Computed values

| Formula | Space group | Case | Method | Remark | Result |
|---|---|---|---|---|---|
| IrLu$_{5}$O$_{12}$Sc | P1 | - | mBEEF | - | maximum local spin moment 1.583 μ_B |
| AlMn$_{3}$V$_{2}$ | P4/mmm | - | MACE-MPA-0 (machine-learned potential) | - | cell volume per atom 12.3 Å³/atom |
| CsRbSbTl | Imm2 | (010) facet, film thickness 12.4 Å | HSE06 | - | surface formation energy 0.16 J/m^2 |
| N$_{6}$Zn | C2 | C dopant on a N site (C$_{\mathrm{N}}$) (site 6 of 8), 2.08% C doping | HSE06 | - | calculated largest gap near E$_{F}$ 2.632 eV; calculated gap between the highest occupied and lowest unoccupied levels 2.538 eV; net μ$_{spin}$ per cell 1 μ_B; maximum local spin moment 0.353 μ_B |
| alpha-NiMoO4 | C2/m | Ta substituting for Mo (site 1 of 2), 1 in 4 | r2SCAN | doubtful | substitution energy E$_{sub}$ -1.32 eV |
| Mg$_{3}$O$_{4}$V | P2/c | neutral Li in an interstitial position (Li$_{\mathrm{i}}$), 32 atoms per supercell | HSE06 | doubtful | calculated largest gap near E$_{F}$ 2.612 eV; net μ$_{spin}$ per cell 0.250 μ_B; maximum local spin moment 2.738 μ_B |
| BN$_{3}$Zr$_{4}$ | Pm$\bar{3}$m | - | HSE06 | - | density of electronic states g(E) within roughly 0.4 eV on either side of the Fermi level 0.255 states/eV per atom |
| Fe3Pt4PdNi4 | Pm | neutral Pd-on-Fe antisite (next to 6 Ni, 2 Pd and 4 Pt), 24-atom cell, from the pure elements | HSE06 | doubtful: it includes the strain energy of another functional's geometry | E$_{f}$ 1.08 eV |
| Ga$_{4}$S$_{3}$Se | P$\bar{6}$m2 | Ge dopant on a Ga site (Ge$_{\mathrm{Ga}}$) (site 4 of 4), 1 out of 24 | r2SCAN+rVV10 | doubtful | net μ$_{spin}$ per cell 0.250 μ_B; maximum local spin moment 0.047 μ_B |
| Ge$_{2}$MoW | P$\bar{6}$m2 | (11$\bar{2}$0) facet, film thickness 6.3 Å | PBEsol | - | E$_{vac}$ − E$_{F}$ 4.38 eV |
| B$_{2}$Ba$_{2}$ClO$_{6}$Y | P2$_{1}$/m | neutral vacant Ba site (Va$_{\mathrm{Ba}}$) (11-fold site), vs. pure elements, 48 atoms/cell | r2SCAN | - | E$_{f}$ 9.27 eV |
| In2Al2SeS3 | Cm | - | HSE06 | doubtful: it includes the strain energy of another functional's geometry | formation energy per atom -0.86 eV atom⁻¹ |
| Ta2VO6 | P42/mnm | Sb substituting for Ta, 1 in 8 | r2SCAN | not the ground state | unit cell dimension a 4.755 Å; unit cell dimension c 9.268 Å; average distance from the dopant site to its 6 nearest neighbors 2.207 Å; ΔV$_{atom}$/V$_{atom}$ 0.996 % |
| AlIn$_{2}$Sc$_{5}$ | I4/mmm | - | r2SCAN+D3(BJ)-ATM | - | formation energy per atom -0.40 eV atom⁻¹ |
| GaOSc$_{3}$ | P6$_{3}$/mmc | - | PBEsol | - | formation energy per atom -1.55 eV atom⁻¹ |
| AlFe | Imma | (010) facet, film thickness 8.0 Å | r2SCAN | - | surface formation energy 2.05 J/m^2 |